| Crystal | Symmetry | Case | Functional | Result |
|---|---|---|---|---|
| SrRuO3 | I4/mcm | +2.4% uniaxial strain along [100] | MACE-MPA-0 (machine-learned potential) | energy relative to the unstrained cell 2.874 meV/atom; uniaxial stress, positive in tension 3.082 GPa |
| Ge4SSe2Te | No. 6 | +0.75% biaxial strain in the (001) plane | rVV10 | lowest optical phonon at the zone centre (negative if imaginary) 22.87 cm⁻¹ |
| As2O3 | - | sheet | HSE06 | calculated smallest direct gap 5.645 eV |
| Al4PAs2Sb | No. 156 | on the lattice of Ga4PAs2Sb | r2SCAN | elastic constant C33 159.2 GPa; elastic constant C44 33.14 GPa; Poisson's ratio (Hill average) 0.267; longitudinal speed of sound in a polycrystal 5.995 km/s; transverse speed of sound in a polycrystal 3.382 km/s; elastic Debye temperature 390.6 K |
| CaZrSn2Si2 | Imm2 | - | TPSS | density of states within about 0.2 eV of the Fermi level 0.527 states/eV per atom |
| Sr2ZrNbO6 | No. 123 | - | PBE | lowest optical phonon at the zone centre (negative if imaginary) 28.18 cm⁻¹ |
| MgCdZn2O4 | No. 6 | - | PBEsol | formation energy -1.66 eV/atom |
| La2CoGaO6 | No. 148 | - | r2SCAN | largest spin moment on one atom 0.000 μB |